First-principles data

Q: What does DFT-r2SCAN give for diffusion of the Sc vacancy along the Σ3 (112)[1-10] symmetric tilt grain boundary in L12 Al3Sc (remark: not checked against measurements)?
A: The E$_{seg}$ relative to the same defect in bulk Al$_{3}$Sc (negative = bound) is -0.39 eV.

Q: What does RPBE give for diffusion of the Al vacancy along the coincidence interface of Al3Sc(111) with Ti(0001) (matched at 1:4 surface cells, rotated by 0°, Ti strained by -1.6% and -1.6%) (remark: the same calculation in r2SCAN missed its lab check; an idealized interface)?
A: The E$_{seg}$ relative to the same defect in bulk Al$_{3}$Sc (negative = bound) is 0.28 eV.